Computed values

r2SCAN predicts that SrCaCdTeO6 in Cm has a mean distance from the Cd site to its 6 nearest neighbours of 2.269 Å.

r2SCAN gives Cd5MgS6 in C2/m a mean distance from the Cd site to its 6 nearest neighbours of 2.721 Å.